DFT results

B2GP-PLYP-D3(BJ)//ωB97X-D3(BJ) run on F atom elimination from YF2 upon gas-phase electron capture to leave the YF⁻ anion (remark: not checked against measurements) finished: thermochemical threshold Eth(0 K) = 6.15 eV
PBE0-D3(BJ)//ωB97X-D3(BJ) run on the gas-phase dissociative electron attachment e⁻ + CuCl(NMe3) → Cu(NMe3)⁻ (as loosely held pieces) + Cl (remark: not checked against measurements) finished: thermochemical threshold Eth(0 K) = 4.22 eV
r2SCAN-D4//ωB97X-D3(BJ) run on gas-phase ion-pair formation e⁻ + TaCl(NMe2) → Ta(NMe2)⁺ + Cl⁻ + e⁻ (remark: not checked against measurements; a ground state's spin is unsure) finished: thermochemical threshold Eth(0 K) = 7.98 eV
ωB97M-V//ωB97X-D3(BJ) run on gas-phase ion-pair formation e⁻ + AlMe3(py) → AlMe3⁻ + pyridine⁺ + e⁻, py: pyridine (remark: not checked against measurements) finished: thermochemical threshold Eth(0 K) = 10.39 eV
PBE0-D3(BJ)//ωB97X-D3(BJ) run on ion-pair production in the gas phase (e + W(C6H6)(CO)3 → CO⁺ + W(C6H6)(CO)2⁻ + e) (remark: not checked against measurements) finished: thermochemical threshold Eth(0 K) = 15.29 eV
ωB97M-V//ωB97X-D3(BJ) run on the gas-phase ion-pair formation e⁻ + InF3(SMe2) → InF2(SMe2)⁺ + F⁻ + e⁻ (remark: not checked against measurements) finished: thermochemical threshold Eth(0 K) = 8.62 eV
ωB97M-V//ωB97X-D3(BJ) run on gas-phase ion-pair formation e⁻ + TaF5(PMe3) → TaF5⁻ + PMe3⁺ + e⁻ (remark: not checked against measurements) finished: thermochemical threshold Eth(0 K) = 7.85 eV
B2GP-PLYP-D3(BJ)//ωB97X-D3(BJ) run on electron-impact fragmentation of HfF4(PH3) gas into the cation HfF3(PH3)⁺ and the atomic anion F⁻ (remark: not checked against measurements) finished: thermochemical threshold Eth(0 K) = 9.65 eV
CCSD(T)//ωB97X-D3(BJ) run on SiOBr⁺ formation from gas-phase SiOFBr (e⁻ + SiOFBr → SiOBr⁺ + F + 2e⁻) (remark: not checked against measurements) finished: thermochemical threshold Eth(0 K) = 15.10 eV
r2SCAN-D4//ωB97X-D3(BJ) run on gas-phase electron-impact dissociative ionization SiOClBr + e⁻ → Br⁺ + SiOCl + 2e⁻ (remark: not checked against measurements) finished: thermochemical threshold Eth(0 K) = 15.38 eV
CCSD(T)//ωB97X-D3(BJ) run on the gas-phase dissociative electron attachment e⁻ + SnH(NH2) → Sn(NH2)⁻ + H (remark: not checked against measurements) finished: thermochemical threshold Eth(0 K) = 2.11 eV
B2GP-PLYP-D3(BJ)//ωB97X-D3(BJ) run on the gas-phase dissociative ionization e⁻ + Sn(NH2) → Sn⁺ + NH2 + 2 e⁻ (remark: not checked against measurements) finished: thermochemical threshold Eth(0 K) = 10.09 eV
r2SCAN-D4//ωB97X-D3(BJ) run on gas-phase dissociative electron attachment e⁻ + CuCl(py) → Cu(py) + Cl⁻, py: pyridine (remark: not checked against measurements) finished: thermochemical threshold Eth(0 K) = 1.52 eV
ωB97M-V//ωB97X-D3(BJ) run on F atom elimination from SiF3 upon gas-phase electron capture to leave the SiF2⁻ anion (remark: not checked against measurements) finished: thermochemical threshold Eth(0 K) = 4.07 eV
B2GP-PLYP-D3(BJ)//ωB97X-D3(BJ) run on the gas-phase dissociative electron attachment e⁻ + VF → V + F⁻ (remark: not checked against measurements; a ground state's spin is unsure) finished: thermochemical threshold Eth(0 K) = 2.12 eV
ωB97M-V//ωB97X-D3(BJ) run on gas-phase dissociative ionization e⁻ + AuMe(C2H4) → AuMe + C2H4⁺ + 2 e⁻ (remark: not checked against measurements) finished: thermochemical threshold Eth(0 K) = 11.47 eV
r2SCAN-D4//ωB97X-D3(BJ) run on the gas-phase dissociative electron attachment e⁻ + LaHEt2 → LaHEt + C2H5⁻ (remark: not checked against measurements) finished: thermochemical threshold Eth(0 K) = 2.90 eV
PBE0-D3(BJ)//ωB97X-D3(BJ) run on the gas-phase dissociative ionization e⁻ + TiMe3 → TiMe2 + CH3⁺ + 2 e⁻ (remark: not checked against measurements) finished: thermochemical threshold Eth(0 K) = 12.66 eV
B2GP-PLYP-D3(BJ)//ωB97X-D3(BJ) run on the gas-phase ion-pair formation e⁻ + Ru(CO)4(N2) → Ru(CO)3(N2)⁻ + CO⁺ + e⁻ (remark: not checked against measurements) finished: thermochemical threshold Eth(0 K) = 13.57 eV
ωB97M-V//ωB97X-D3(BJ) run on ion-pair production in the gas phase (e + Ga(OAc)3 → Ga(OAc)2⁺ + OAc⁻ + e) (remark: not checked against measurements) finished: thermochemical threshold Eth(0 K) = 7.85 eV
B2GP-PLYP-D3(BJ)//ωB97X-D3(BJ) run on the gas-phase ion-pair formation e⁻ + Nb(OEt)2 → Nb(OEt)⁺ + OEt⁻ + e⁻ (remark: not checked against measurements) finished: thermochemical threshold Eth(0 K) = 9.61 eV
B2GP-PLYP-D3(BJ)//ωB97X-D3(BJ) run on the gas-phase dissociative electron attachment e⁻ + IrCp(py) → IrCp⁻ + pyridine, py: pyridine (remark: not checked against measurements) finished: thermochemical threshold Eth(0 K) = 2.76 eV
B2GP-PLYP-D3(BJ)//ωB97X-D3(BJ) run on gas-phase dissociative ionization e⁻ + TaMeCl4 → TaCl4 + CH3⁺ + 2 e⁻ (remark: not checked against measurements) finished: thermochemical threshold Eth(0 K) = 12.16 eV
PBE0-D3(BJ)//ωB97X-D3(BJ) run on gas-phase dissociative electron attachment e⁻ + Y(MeCp)3 → Y(MeCp)2⁻ + MeCp (remark: not checked against measurements) finished: thermochemical threshold Eth(0 K) = 3.52 eV